First-principles data

We ran r2SCAN on Ni2CuSn4 (R-3m) and found that its Ni–Cu nearest-neighbor distance is 2.50 Å and its Ni–Sn nearest-neighbor distance is 2.58 Å.
We ran r2SCAN on TaNi<sub>12</sub>Ga<sub>3</sub> (P4/mmm, #123) and found that its DOS at the Fermi level is 0.50 per eV per atom.
When Ta4GeC2 (Cmcm) is calculated with r2SCAN, the ε<sub>1</sub> at 633 nm is 2.0 and the imaginary permittivity ε″ at 633 nm is 26.
We ran r2SCAN on MgZnW2N4 (P-3m1) and found that its ΔE(VB1–VB2) is 1.00 eV.
When Sc2VInN (P4/mmm) is calculated with r²SCAN + SOC, the magnetic anisotropy constant K is -0.15 MJ/m³ and the MCA energy is -0.074 meV per magnetic atom.
When Sc<sub>4</sub>NiIr<sub>2</sub> (R-3m, #166) is calculated with r2SCAN, the Fermi-level DOS projected onto Sc 3d orbitals (per eV per Sc atom) is 0.48, the Fermi-level DOS projected onto Ni 3d orbitals (per eV per Ni atom) is 0.13 and the Fermi-level DOS projected onto Ir 5d orbitals (per eV per Ir atom) is 0.13.
When Ba2PbTeO6 (C2/m) is calculated with r2SCAN, the mean net atomic charge of Ba from Bader analysis is 1.61 e, the mean net atomic charge of Pb from Bader analysis is 1.44 e, the mean net atomic charge of Te from Bader analysis is 3.35 e and the mean net atomic charge of O from Bader analysis is -1.33 e.
When Ca<sub>2</sub>VO<sub>3</sub> (Immm, #71) is calculated with r²SCAN+U shifted to the HSE06 gap, the refractive index along the a axis at 589 nm is 2.06, the refractive index along the b axis at 589 nm is 2.06 and the refractive index n in the crystallographic c direction at λ = 589 nm is 2.07.
When SrAu4Te (F-43m) is calculated with r2SCAN, the DOS at the Fermi level is 0.005 per eV per atom.
When OsTe<sub>2</sub>Cl<sub>12</sub> (P-1, #2) is calculated with r²SCAN+rVV10, the barycentre of the filled part of the Cl 3p band referenced to the valence band edge E<sub>v</sub> is -3.39 eV.
When Cr<sub>3</sub>Rh<sub>5</sub> (Amm2, #38) is calculated with r2SCAN, the C<sub>44</sub> is 122 GPa, the C<sub>55</sub> is 76.7 GPa and the C<sub>66</sub> is 94.1 GPa.
When platinum monosulfide (PtS) (P4<sub>2</sub>/m, #84) is calculated with r2SCAN, the mean net atomic charge of Pt from Bader analysis is 0.30 e and the mean net atomic charge of S from Bader analysis is -0.30 e.
When Fe2Pd8Bi (C2/m) is calculated with r2SCAN, the Fe local moment is 3.51 μB.
We ran r2SCAN on HfPtAg (P4/nmm, #129) and found that its imaginary dielectric function ε<sub>2</sub> (interband only) at 0.5 eV is 17, its imaginary dielectric function ε<sub>2</sub> (interband only) at 0.75 eV is 12, its imaginary dielectric function ε<sub>2</sub> (interband only) at 1 eV is 7.1, its imaginary dielectric function ε<sub>2</sub> (interband only) at 1.25 eV is 10, its imaginary dielectric function ε<sub>2</sub> (interband only) at 1.5 eV is 16 and its imaginary dielectric function ε<sub>2</sub> (interband only) at 2 eV is 13.
We ran r2SCAN on SmRhO<sub>3</sub> (Pnma, #62) and found that its electron density-of-states effective mass is 7.2 mₑ, its N<sub>C</sub> (300 K) is 4.8e+20 cm⁻³, its energy distance from the lowest conduction band to the next is 0.00 eV, its m<sub>h</sub>* is 2.2 mₑ, its valence-band density-of-states effective mass is 2.2 mₑ and its N<sub>v</sub> at 300 K is 8.1e+19 cm⁻³.
We ran r2SCAN on Ca<sub>2</sub>MgAu<sub>3</sub> (P-3m1, #164) and found that its average atomic basin volume of calcium from Bader analysis is 13.0 Å3, its average atomic basin volume of magnesium from Bader analysis is 7.2 Å3 and its average atomic basin volume of gold from Bader analysis is 32.3 Å3.